At the r2SCAN level, an In atom (bonded to 5 O; 3.75 Å from the defect) at an O vacancy holding one H (charge -1; as H on metal; the missing O was bonded to 2 Ga and 1 Zn; nearest metals Ga at 1.7 Å, Ga at 1.8 Å, Zn at 3.1 Å, Zn at 3.3 Å and In at 3.4 Å) in reduced-density amorphous InGaZnO4 (ρ = 5.24 g cm⁻³) (remark: not checked against measurements; a learned potential made the glass; metals trap two of the electrons, and in HSE06 such forms are almost never as stable as charge +1; without the cell's charged background, about 0.2 eV higher per unit of positive charge; with the core hole its sign may differ) shows an initial-state In 1s binding-energy shift (relative to its element's mean in the defect-free film) of -0.33 eV and an initial-state In 1s binding-energy shift (relative to the same atom without the defect) of 0.02 eV. At the r2SCAN level, an In atom (bonded to 5 O; 3.25 Å from the defect) at interstitial H (charge -1; as a hydroxyl; nearest metals Zn at 2.3 Å, Zn at 2.4 Å, In at 2.5 Å, In at 2.7 Å and In at 3.3 Å) in amorphous indium gallium zinc oxide with an atomic ratio of In:Ga:Zn = 2:1:2 (remark: not checked against measurements; a learned potential made the glass; metals trap two of the electrons, and in HSE06 such forms are almost never as stable as charge +1; includes a lasting rearrangement of the glass; without the cell's charged background, about 0.2 eV higher per unit of positive charge; with the core hole its sign may differ) shows an initial-state In 1s binding-energy shift (relative to its element's mean in the defect-free film) of -0.23 eV and an initial-state In 1s binding-energy shift (relative to the same atom without the defect) of -0.50 eV. At the r2SCAN level, an In atom (bonded to 5 O; 3.28 Å from the defect) at interstitial H (charge -1; as H on metal; nearest metals In at 1.9 Å, In at 1.9 Å, Zn at 2.7 Å, In at 3.2 Å and In at 3.3 Å) in amorphous indium gallium zinc oxide with an atomic ratio of In:Ga:Zn = 3:2:1 (remark: not checked against measurements; a learned potential made the glass; usually not the lowest form at this charge; without the cell's charged background, about 0.2 eV higher per unit of positive charge; with the core hole its sign may differ) shows an initial-state In 1s binding-energy shift (relative to its element's mean in the defect-free film) of -0.37 eV and an initial-state In 1s binding-energy shift (relative to the same atom without the defect) of -0.13 eV. At the r2SCAN level, an In atom (bonded to 5 O; to 6 O without the defect; 2.83 Å from the defect) at interstitial H (charge -1; as H on metal; nearest metals In at 1.9 Å, In at 1.9 Å, In at 2.8 Å, Zn at 3.0 Å and Zn at 3.2 Å) in amorphous In-Ga-Zn oxide (In:Ga:Zn = 5:1:6) (remark: not checked against measurements; a learned potential made the glass; usually not the lowest form at this charge; without the cell's charged background, about 0.2 eV higher per unit of positive charge; with the core hole its sign may differ) shows an initial-state In 1s binding-energy shift (relative to its element's mean in the defect-free film) of 0.38 eV and an initial-state In 1s binding-energy shift (relative to the same atom without the defect) of -0.08 eV. According to r2SCAN, an In atom (bonded to 6 O; 3.91 Å from the defect) at an O vacancy holding one H (charge +1; as H on metal; the missing O was bonded to 3 Ga; nearest metals Ga at 1.8 Å, Ga at 1.8 Å, Ga at 2.2 Å, Ga at 3.5 Å and Ga at 3.9 Å) in amorphous In-Ga-O with In:Ga = 1:5 (remark: not checked against measurements; a learned potential made the glass; without the cell's charged background, about 0.2 eV higher per unit of positive charge; with the core hole its sign may differ) has an initial-state In 1s binding-energy shift (relative to its element's mean in the defect-free film) of -0.19 eV and an initial-state In 1s binding-energy shift (relative to the same atom without the defect) of 0.12 eV. At the r2SCAN level, an In atom (bonded to 6 O; 2.83 Å from the defect) at interstitial H (charge +1; as a hydroxyl; nearest metals In at 2.4 Å, In at 2.8 Å, Zn at 2.8 Å, In at 2.8 Å and In at 2.9 Å) in amorphous indium gallium zinc oxide with an atomic ratio of In:Ga:Zn = 3:1:1 (remark: not checked against measurements; a learned potential made the glass; without the cell's charged background, about 0.2 eV higher per unit of positive charge; with the core hole its sign may differ) shows an initial-state In 1s binding-energy shift (relative to its element's mean in the defect-free film) of -0.48 eV and an initial-state In 1s binding-energy shift (relative to the same atom without the defect) of 0.05 eV. According to r2SCAN, an In atom (bonded to 7 O; to 6 O without the defect; 2.63 Å from the defect) at interstitial H (charge -1; as a hydroxyl; nearest metals Zn at 2.4 Å, Zn at 2.5 Å, Zn at 2.5 Å, Zn at 2.5 Å and Zn at 2.6 Å) in amorphous In-Zn-O with In:Zn = 1:5 (remark: not checked against measurements; a learned potential made the glass; it may ionize in a larger cell; metals trap two of the electrons, and in HSE06 such forms are almost never as stable as charge +1; without the cell's charged background, about 0.2 eV higher per unit of positive charge; with the core hole its sign may differ) has an initial-state In 1s binding-energy shift (relative to its element's mean in the defect-free film) of -0.16 eV and an initial-state In 1s binding-energy shift (relative to the same atom without the defect) of 0.25 eV. According to r2SCAN, an In atom (bonded to 5 O; to 6 O without the defect; 2.62 Å from the defect) at an O vacancy holding two H (charge +2; as one H on metal and a hydroxyl; the missing O was bonded to 2 In and 2 Zn; nearest metals Zn at 1.8 Å, Zn at 2.3 Å, In at 2.5 Å, In at 2.6 Å and Zn at 2.8 Å) in amorphous In-Zn-O with In:Zn = 1:3 (remark: not checked against measurements; a learned potential made the glass; without the cell's charged background, about 0.2 eV higher per unit of positive charge; with the core hole its sign may differ) has an initial-state In 1s binding-energy shift (relative to its element's mean in the defect-free film) of -0.23 eV and an initial-state In 1s binding-energy shift (relative to the same atom without the defect) of 0.16 eV.